According to r2SCAN on HSE06 geometries, C on O's site next to Ti on Ga's site in β-Ga2O3 in C2/m (charge 0, spin 1/2, on the Ga site with 6 O at a mean 2.00 Å and the O site with 3 Ga at a mean 1.87 Å, about Cs symmetry, nucleus: O with 3 Ga at 1.84 to 1.96 Å, 3.02 Å from the atom with the most spin) (remark: this charge is never the stable one; in a test radical the isotropic part was over 25% off the all-electron value) has a ¹⁷O Fermi contact term of -9.66 MHz and an anisotropic part b of the ¹⁷O hyperfine interaction (A∥ = a_iso + 2b) of -4.41 MHz.

At the r2SCAN on HSE06 geometries level, Be replacing Al in alpha-Al2O3 in R-3c (charge +1, spin 1, about C1 symmetry, nucleus: O with 3 Al at 1.89 to 1.98 Å, with the most spin, mean of 2 alike) (remark: in a test radical the isotropic part was over 25% off the all-electron value) shows a ¹⁷O Fermi contact term of -44.5 MHz and an anisotropic part b of the ¹⁷O hyperfine interaction (A∥ = a_iso + 2b) of -53.2 MHz.